According to r2SCAN, orthorhombic InCdPt₁₀ [Cmmm] ((2,2) superlattice) has a mean distance from Cd to its 12 nearest neighbours of 2.830 Å. At the r2SCAN level, orthorhombic AuCdTi₄ [Pmmn] ((2,2) superlattice) shows a mean distance from Cd to its 12 nearest neighbours of 2.955 Å.